| Compound | System | Theory | Remark | Result |
|---|---|---|---|---|
| In at the coincidence-site-lattice interface Ru(0001)/bcc Ta(110) | solute coverage 1 atom per 0.76 nm², 6:5 coincidence cell, 19.5° rotation, Ta strained 0.2% and -1.8% | PBEsol | the same calculation in r2SCAN missed its lab check; an idealized interface, with no sites tried inside the Ta; the conductor would break within itself first | change in ideal work of separation per segregant atom, Rice-Wang thermodynamic model, segregant on the Ru fracture surface (negative if embrittling) -2.04 eV |
| Mo(110)/double-layer graphene coincidence interface containing Ni | one solute atom per 1.12 nm², matched at 16:22 surface cells, rotated by 6.2°, graphene strained by -0.1% and -2.6% | rev-vdW-DF2 | the same calculation in r2SCAN missed its lab check; an idealized interface, with no sites tried inside the graphene | W_sep(with solute) − W_sep(clean) per solute atom (Rice-Wang, solute on the graphene fracture surface) 3.54 eV |